Q: What does r²SCAN+SOC give for VWMoPd (space group P4mm) (P4mm order with 43% unlike pairs) (remark: doubtful: it includes the strain energy of another functional's geometry)?
A: The ΔE relative to the I4mm configuration is -36.83 meV atom⁻¹.

Task: estimate the HSE06 hybrid DFT result for Hf₂Zr₂Pt₃Au (space group Amm2) (remark: doubtful: it includes the strain energy of another functional's geometry).
Answer: ΔE relative to the I4mm configuration -11.53 meV atom⁻¹

Task: estimate the DFT (PBEsol) result for BaSrMgS₂I₂ (space group Cmcm).
Answer: ΔE relative to the I4mm configuration 1.507 meV atom⁻¹

Q: What does HSE06 hybrid DFT give for LaSnO₂Br (space group Fmm2) (remark: doubtful: it includes the strain energy of another functional's geometry)?
A: The ΔE relative to the I4mm configuration is -1.055 meV atom⁻¹.

Q: What does HSE06 hybrid DFT give for MgCo₂AsP (space group Fmm2) (Fmm2 order) (remark: doubtful: it includes the strain energy of another functional's geometry)?
A: The ΔE relative to the I4mm configuration is -105.6 meV atom⁻¹.

Q: What does PET-OMat-S (machine-learned potential) give for GdCoPbSi₂ (space group C2)?
A: The ΔE relative to the I4mm configuration is -6.278 meV atom⁻¹.

Task: estimate the SevenNet-0 (machine-learned potential) result for BaSrCa₄P₂Bi₂ (space group P4mm) (P4mm order with 0% unlike pairs).
Answer: ΔE relative to the I4mm configuration -19.09 meV atom⁻¹

Q: What does rev-vdW-DF2 give for Hf₄Ag₃PdCu₄ (space group Cmmm) (remark: doubtful: it includes the strain energy of another functional's geometry)?
A: The ΔE relative to the I4mm configuration is -0.398 meV atom⁻¹.

Q: What does HSE06 hybrid DFT give for Nb₃MoAl₄ (space group Amm2) (remark: doubtful: it includes the strain energy of another functional's geometry)?
A: The ΔE relative to the I4mm configuration is -2.827 meV atom⁻¹.

Q: What does PET-OMat-S (machine-learned potential) give for Pt₂Ni₂AgRu₃ (space group Amm2)?
A: The ΔE relative to the I4mm configuration is -56.20 meV atom⁻¹.

Q: What does DFT (PBEsol) give for Au₂Cu₂SnBi (space group Cmmm) (remark: doubtful)?
A: The ΔE relative to the I4mm configuration is -7.648 meV atom⁻¹.

Task: estimate the HSE06 hybrid DFT result for Li2CaAsP (space group Cm) (remark: doubtful: it includes the strain energy of another functional's geometry).
Answer: ΔE relative to the I4mm configuration -3.404 meV atom⁻¹

Task: estimate the PBE0-1/3+SOC result for Rb₂I₃BrF₂ (space group Amm2) (Amm2 order with 0% unlike pairs) (remark: doubtful: it includes the strain energy of another functional's geometry).
Answer: ΔE relative to the I4mm configuration 28.91 meV atom⁻¹

Task: estimate the HSE06 hybrid DFT result for La₃NdTe₄Cl₄ (space group P1̄) (remark: doubtful: it includes the strain energy of another functional's geometry).
Answer: ΔE relative to the I4mm configuration -0.413 meV atom⁻¹

Q: What does PET-MAD-S 1.6 (machine-learned potential) give for Nb₄Ru₄CN₃ (space group Amm2)?
A: The ΔE relative to the I4mm configuration is -1.053 meV atom⁻¹.

Q: What does MACE-MPA-0 (machine-learned potential) give for Ti4NbW3Cu4 (space group Pmm2)?
A: The ΔE relative to the I4mm configuration is -0.693 meV atom⁻¹.